{"formula": "CoFeMn8Pt6", "sg": "Fmmm", "xc": "vdW-DF2", "remark": "not the ground state; doubtful: it includes the strain energy of another functional's geometry", "energy of mixing ΔE_mix (reference states: Mn4FePt3 and Mn4CoPt3, both in space group Pmmm) [meV atom⁻¹]": 1.916}